According to HSE, a C atom (bonded to 1 H at 1.09 Å, 1 C at 1.68 Å and 2 Si at 1.86 Å; 0.5 Å from the defect's centre; 0.1 Å into the amorphous SiO2 from the interface at the Si face (0001) of 4H-SiC) at a C dangling bond (backed by three Si, a C adatom over a second-layer C) with added H (charge +2; 0.5 Å into the amorphous SiO2 from the interface at the Si face (0001) of 4H-SiC) in a stack of SiO2/4H-SiC (polar faces, model 2) (remark: one small model of the interface; the defect has rebonded away from its first site) has a net charge on C from ground-state IAO population analysis of -0.62 e.